Calculated properties

Task: estimate the PET-OMat, quasi-harmonic to first order (on a structure that the potential relaxed and DFT didn't) result for PaTc2 in I4_1/amd.
Answer: mean linear thermal expansion at 300 K by a learned potential 4.4 10⁻⁶/K, mean linear thermal expansion from 300 to 1000 K by a learned potential 4.5 10⁻⁶/K, mean Grüneisen parameter at 300 K by a learned potential 1.15, thermal expansion along a at 300 K by a learned potential 3.1 10⁻⁶/K, thermal expansion along b at 300 K by a learned potential 3.1 10⁻⁶/K and thermal expansion along c at 300 K by a learned potential 6.9 10⁻⁶/K

Task: estimate the PET-MAD, quasi-harmonic to first order, on a structure that the potential relaxed and DFT didn't result for ThAs in Fm-3m.
Answer: mean linear thermal expansion at 300 K by a learned potential 8.1 10⁻⁶/K, mean linear thermal expansion from 300 to 1000 K by a learned potential 8.3 10⁻⁶/K, mean Grüneisen parameter at 300 K by a learned potential 1.56, thermal pressure coefficient at 300 K by a learned potential 2.29 MPa/K, thermal expansion along a at 300 K by a learned potential 8.1 10⁻⁶/K and thermal expansion along b at 300 K by a learned potential 8.1 10⁻⁶/K

Q: What does PET-MAD, quasi-harmonic to first order (on a structure that the potential relaxed and DFT didn't) give for LaTcPO in P4/nmm?
A: The mean linear thermal expansion at 300 K by a learned potential is 5.8 10⁻⁶/K, the mean linear thermal expansion from 300 to 1000 K by a learned potential is 6.2 10⁻⁶/K, the mean Grüneisen parameter at 300 K by a learned potential is 0.79, the thermal expansion along a at 300 K by a learned potential is 5.9 10⁻⁶/K, the thermal expansion along b at 300 K by a learned potential is 5.9 10⁻⁶/K and the thermal expansion along c at 300 K by a learned potential is 5.5 10⁻⁶/K.

Task: estimate the a learned potential, quasi-harmonic to first order, on a structure that the potential relaxed and DFT didn't result for Co3IrAs4 in Pm.
Answer: mean linear thermal expansion at 300 K by a learned potential 11.3 10⁻⁶/K, mean linear thermal expansion from 300 to 1000 K by a learned potential 11.9 10⁻⁶/K, mean Grüneisen parameter at 300 K by a learned potential 1.95 and thermal pressure coefficient at 300 K by a learned potential 5.41 MPa/K